DFT results

HSE06 gives Mn6Cu5AuGa6 (C2/m) (close pair) (remark: doubtful: it includes the strain energy of another functional's geometry) a defect–defect interaction energy (negative if attractive) of -0.047 eV.

r2SCAN gives a (100) film of MgCdZn4O6 (about 13 Å thick ({001} on the underlying tetragonal axes), with Ni for the outermost Zn) an electron affinity (EA) of 4.27 eV.

HSE06 predicts that MgCdZn2Se4 (Pmm2) has a calculated largest eigenvalue gap in the neighborhood of the Fermi level of 2.258 eV and a calculated energy gap between occupied and unoccupied states of 2.258 eV.

PBEsol predicts that a substitutional tin impurity at the antimony site in BaLaSb (I4/mmm) (1 in every 10 substituted) has a substitution energy E_sub of 0.82 eV.

r2SCAN+rVV10+SOC predicts that a substitutional lead impurity at the antimony site in Mg2Pt5Sb (Pbam) (1 in every 4 substituted) has an average DOS within approximately ±0.4 eV of the Fermi level of 0.323 states/eV per atom.

HSE12 gives Be3Cd12As2Se13 (I-4) (far pair) (remark: doubtful: it includes the strain energy of another functional's geometry) a defect–defect interaction energy (negative if attractive) of -0.097 eV.

vdW-DF3-opt2 gives Ti2Co3NiSi2Ge2 (C2) an average DOS within approximately ±0.4 eV of the Fermi level of 0.751 states/eV per atom.

rVV10 predicts that the (110) face of Rb2PtH6 (Fm-3m) (slab thickness = 8.9 Å) has an E_vac − E_VBM of 5.65 eV.

r2SCAN gives LaCoSi3 (I4mm) a formation energy per atom of -0.63 eV atom⁻¹.

r2SCAN gives U3RuRh2Sn3 (P-6) a V/N of 21.2 Å³ per atom.

PBEsol gives the (010) surface of AgBi2S3Cl (P21/m) (9.9 Å film) a calculated Eg of 1.12 eV.

PBEsol predicts that a substitutional palladium impurity at the platinum site (next to 8 Fe, 1 Ni and 3 Pt) in Fe3Co2Pt4Ni (Pmm2) (1 in every 16 substituted) has an average DOS within approximately ±0.4 eV of the Fermi level of 0.958 states/eV per atom, a spin polarisation near the Fermi level of -46.13 %, a cell spin magnetic moment of 56.55 μB and a maximum atom-resolved spin moment of 2.900 μB.

r2SCAN+D3(BJ) predicts that a neutral missing sulfur atom (site 1 of 4) in Ti2WMoS8 (Imm2) (24-atom supercell) (remark: doubtful: the average over energy may be far from the value at the Fermi level itself, and can even change the other way) has an average DOS within approximately ±0.4 eV of the Fermi level of 0.345 states/eV per atom.

vdW-DF3-opt1 gives the (10-11) face of W7Ni6 (R-3m) (slab thickness = 12.2 Å) an E_vac − EF of 4.80 eV.

r2SCAN+rVV10 predicts that a 2D slab of TaSSe (R3m) (number of layers: 2) has an average DOS within approximately ±0.2 eV of the Fermi level of 0.765 states/eV per atom.

r2SCAN predicts that the (010) face of MgZnGa (C2/m) (slab thickness = 8.5 Å) has a calculated Eg of 0.00 eV.

r2SCAN predicts that the (10-10) face of La3CoAl3Si2 (P-62m) (slab thickness = 18.4 Å) has an average DOS within approximately ±0.2 eV of the Fermi level of 0.476 states/eV per atom.

HISS gives Sc2Si3 (Fdd2) an average DOS within approximately ±0.4 eV of the Fermi level of 0.271 states/eV per atom.

PBEsol predicts that the (111) face of Ir6Al2B (Fm-3m) (slab thickness = 9.1 Å) has a calculated Eg of 0.00 eV.

evGW0@r2SCAN gives wolframite-type InVO4 a calculated largest eigenvalue gap in the neighborhood of the Fermi level of 3.401 eV and a calculated energy gap between occupied and unoccupied states of 3.401 eV.

AM05 predicts that LaNiRuGe2 (F222) has an average DOS within approximately ±0.4 eV of the Fermi level of 0.658 states/eV per atom.

r2SCAN gives a 2D slab of Sn2S3Se (Cm) (layer count 1) a reciprocal of the direction-averaged inverse hole effective mass of 0.472 m_0.

HSE06 gives the (010) face of MgHg2S3 (Imm2) (slab thickness = 6.1 Å) an E_vac − E_VBM of 6.54 eV.

OFR2 gives a substitutional tellurium impurity at the tungsten site in Ba3W2O9 (R-3c) (1 in every 4 substituted) (remark: doubtful: it includes the strain energy of another functional's geometry) a substitution energy E_sub of 4.95 eV.